## trigonal ordered GaTe₀.₂₅Se₀.₅S₀.₂₅ (space group P3m1)
r²SCAN+rVV10 results
volume: 25.2 Å³ per atom

## rhombohedral ordered In₀.₅Ga₀.₅Se (space group R3m)
PBE+D3 results
remark: without LO-TO splitting
highest zone-center phonon: 265 cm⁻¹

## cubic CaFe₄Zr (space group F4̄3m)
MACE-MPA-0 (machine-learned potential) results
bulk modulus: 110 GPa

## cubic CoNi₃Pt₈ (space group Pm3̄m)
SevenNet-0 (machine-learned potential) results
volume: 15.9 Å³ per atom

## CsCl-type RuTi
DFT (r2SCAN) results
remark: without LO-TO splitting
highest zone-center phonon: 231 cm⁻¹

## cubic HfRh₃ (space group Pm3̄m)
DFT (PBE) results
density of states within about 0.2 eV of the Fermi level: 0.940 states/eV per atom
mean Fermi velocity: 4.079 10⁵ m/s

## trigonal HfPtTe₆V (space group P3m1), +1.5% isotropic strain within the (0001) plane
PBE+D3(BJ) results
density of states within about 0.2 eV of the Fermi level: 0.519 states/eV per atom
spin polarisation near the Fermi level: 52.67 %
largest spin moment on one atom: 1.705 μB
energy relative to the unstrained cell: 3.889 meV/atom
mean in-plane stress, positive in tension: 1.557 GPa

## tetragonal CdCl₂F₂Na₂ (space group P4/mmm)
DFT (LDA) results
remark: doubtful: it includes the strain energy of another functional's geometry
formation energy: -1.99 eV per atom